Calculated properties

Task: estimate the PBEsol ΔSCF on HSE06 geometries result for an N atom (bonded to 2 Si at 1.63 to 1.65 Å with an angle of 117°; 2.7 Å from the defect's centre; 3.5 Å into the amorphous Si3N4 from the interface at the Ga face (0001) of GaN) at an N vacancy (charge -1; 5.1 Å into the amorphous Si3N4 from the interface at the Ga face (0001) of GaN) in a stack of Si3N4 on the polar faces of GaN (remark: atoms' shifts narrowly missed their lab check; one small model of the interface; includes a wider rearrangement of the stack; atoms move off their sites; a lower structure may be missing; includes this model's interface dipole).
Answer: N 1s XPS peak shift towards higher binding energy from the mean peak position inside defect-free GaN -1.91 eV, initial-state contribution to the N 1s core-level shift relative to the mean line position inside defect-free GaN -2.51 eV and N 1s core-level shift due to final-state screening, measured from the interior average of the GaN with the defect absent 0.60 eV

Task: estimate the rev-vdW-DF2//r2SCAN+rVV10 result for ZnMe2 adsorbed on bare monoclinic HfO2(-111) (molecular adsorbate, areal density 0.76 nm⁻²) (remark: not checked against measurements).
Answer: adsorption energy, defined as E(adsorbate/surface) − E(surface) − E(free adsorbate) -0.78 eV

Q: What does r2SCAN+rVV10 give for SiMe3Cl adsorbed on Ge(100)-(2×1), with one SH and one H on each dimer, and every SH on the same side of the row (molecular adsorbate, areal density 0.78 nm⁻²) (remark: not checked against measurements)?
A: The adsorption energy, defined as E(adsorbate/surface) − E(surface) − E(free adsorbate) is -0.38 eV.

Q: What does r2SCAN give for an O atom (bonded to 1 In and 3 Ga; 2.75 Å from the defect) at interstitial H (charge -1; as H on metal; nearest metals Ga at 1.5 Å, Ga at 2.7 Å, Ga at 2.8 Å, Ga at 2.9 Å and Ga at 3.1 Å) in non-crystalline In-Ga oxide of metal composition In:Ga = 1:5 (remark: such values missed their lab check; a learned potential made the glass; usually not the lowest form at this charge)?
A: The oxygen-17 quadrupolar coupling C_Q is 2.91 MHz and the electric-field-gradient (EFG) asymmetry η is 0.23.

Task: estimate the HSE06 on r2SCAN geometries result for an O atom (bonded to 1 Ga and 3 Zn; to 1 Ga and 2 Zn without the defect; 3.87 Å from the defect) at an O vacancy holding one H (charge +1; as H on metal; the missing O was bonded to 1 Ga and 3 Zn; nearest metals Ga at 1.8 Å, Zn at 2.1 Å, Zn at 2.6 Å, Zn at 2.8 Å and Ga at 3.2 Å) in amorphous Ga-Zn oxide (Ga:Zn = 1:5) (remark: such values missed their lab check; a learned potential made the glass).
Answer: oxygen-17 quadrupolar coupling C_Q 4.53 MHz

Task: estimate the RPBE on r2SCAN+rVV10 geometries result for a short-circuited Ru(0001)/HfO2(111)/Ru(0001) capacitor with a polar Pca2_1 film (6 cation planes thick, hcp Ru strained to fit the film, abrupt single-domain model, polarization counted from cubic fluorite, with 1/2 O removed and 1/2 F added for each outermost cation at its top interface, polarized toward the top interface) (remark: not checked against measurements; includes any change in the interface's reconstruction).
Answer: energy change from the stoichiometric interface (relative to O2 and F2 at 0 K, uncorrected) -0.03 eV per O replaced

Task: estimate the r2SCAN result for an In atom (bonded to 5 O; 3.55 Å from the defect) at an O vacancy with one H 3.4 Å away (charge -1; as H on metal; the missing O was bonded to 3 In and 1 Zn; the metals nearest to the vacant site are Ga at 1.6 Å, In at 1.7 Å, In at 2.4 Å, Zn at 3.0 Å and In at 3.6 Å) in amorphous mixed oxide of indium, gallium and zinc in the atomic proportions 2:1:1 (remark: not checked against measurements; a learned potential made the glass; metals trap two of the electrons, and in HSE06 such forms are almost never as stable as charge +1; without the cell's charged background, about 0.2 eV higher per unit of positive charge; with the core hole its sign may differ).
Answer: initial-state contribution to the In 1s binding energy shift from the average over In atoms in the defect-free film 0.31 eV and initial-state chemical shift of the In 1s XPS binding energy from the same atom's defect-free value 0.00 eV

Task: estimate the r2SCAN result for the point defect As_i in ordered Mg0.25Zn0.75Se [P-43m] (ordered alloy) (remark: the guest may have taken a host atom's site).
Answer: closest arsenic–selenium distance, charge state +3 2.41 Å

Task: estimate the r2SCAN+rVV10 result for the reaction Na-O + NH3 → Na-NH2 + H-O of one molecule with one Na-O bond in amorphous phase of Na2Si2O5 (one 2.27 Å bond, chosen for its low-lying saddle point, between the attacked Na (bonded to 4 O) and the leaving O (bonded to 1 Si and 3 Na, at 88°, 120° and 139° to the bond)) (remark: barely checked against measurements; a learned potential made the glass; other bonds change too; probably about 0.2 eV too low, to judge by coupled cluster on molecules; the search is unsure in glasses with a metal; a higher saddle may lie on the way).
Answer: barrier to reaction from the molecule's energetically most favourable state beside the bond 1.20 eV

Task: estimate the r2SCAN result for interstitial Co in Si2N2O [Cmc21] (in the lowest form on its migration path) (remark: a rival form or path lies close; not checked against measurements).
Answer: relaxation volume at charge +1, Fermi level at the top of the valence band -6.8 Å³ and V_rel (q = +1, EF = CBM) 3.8 Å³

Q: What does PBEsol give for diffusion of the interstitial B along the Σ11 (113)[1-10] symmetric tilt grain boundary in fluorite NiSi2 (remark: not checked against measurements; some host atoms leave their sites in the lowest form)?
A: The defect segregation energy with respect to bulk NiSi2 (negative = bound) is -3.16 eV.

Task: estimate the r2SCAN result for an O atom (bonded to 1 In and 3 Zn; 3.08 Å from the defect) at an O vacancy holding one H (charge -1; as H on metal; the missing O was bonded to 3 In and 1 Zn; nearest metals In at 2.2 Å, In at 2.2 Å, Zn at 2.3 Å, In at 2.3 Å and In at 3.1 Å) in amorphous In-Zn oxide (In:Zn = 1:2) (remark: not checked against measurements; a learned potential made the glass; it may ionize in a larger cell; metals trap two of the electrons, and in HSE06 such forms are almost never as stable as charge +1; without the cell's charged background, about 0.2 eV higher per unit of positive charge; with the core hole its sign may differ).
Answer: initial-state contribution to the O 1s binding energy shift from the average over O atoms in the defect-free film 0.15 eV and initial-state chemical shift of the O 1s XPS binding energy from the same atom's defect-free value 0.00 eV

Task: estimate the r2SCAN result for the (Cl_O + Sr_Zr) complex in monoclinic ZrO2 (-1 charge state, on the oxygen site with 3 zirconium neighbors between 2.05 and 2.16 Å).
Answer: mean net Bader charge of 2 oxygen atoms located 2.3 Å from the center of the defect (algebraically lower of 2 site types there) -1.35 e, net Bader charge of one oxygen atom located 2.3 Å from the center of the defect, for the higher-valued of 2 kinds of site there -1.29 e, O Bader charge (one atom, 2.8 Å from the defect center) -1.29 e, Zr Bader charge (one atom, 2.8 Å from the defect center) 2.58 e, Zr Bader charge (one atom, 2.9 Å from the defect center) 2.59 e and O Bader charge (one atom, 3.0 Å from the defect center) -1.29 e

Q: What does r2SCAN give for V_O + Se near the interface of a-Al2O3 on a-InGaZnO4 (at a depth of 0.2 Å in amorphous InGaZnO4 from interface 1) (remark: one site in one model; shallow levels aren't counted; the passivant doesn't stay bonded at the defect; includes a wider rearrangement of the stack; a more oxidized form may be more stable; its depth differs with its charge)?
A: The most stable defect charge state with the Fermi energy at the amorphous InGaZnO4 valence-band edge is 6 e and the stable defect charge for the Fermi level at the bottom of the conduction band of amorphous InGaZnO4 is 0.00 e.

Q: What does r2SCAN give for the point defect Sc_Al in TiAl3 [I4/mmm] (lowest-energy inequivalent site, rich limits bounded by the elemental phases or spontaneous vacancy formation, competing compounds not considered) (remark: not checked against measurements)?
A: The Sc impurity formation energy in the Ti-rich limit, referenced to bulk Sc is -0.03 eV and the Sc impurity formation energy in the Al-rich limit, referenced to bulk Sc is 0.55 eV.

Task: estimate the HSE06 result for the (C_Si + S_O) complex in alpha-quartz SiO2 (charge +1, spin 1/2, about C1 symmetry, nucleus: O with 2 Si at 1.61 Å, 3.17 Å from the atom with the most spin).
Answer: integrated p spin density inside the atomic PAW sphere 0.010 electrons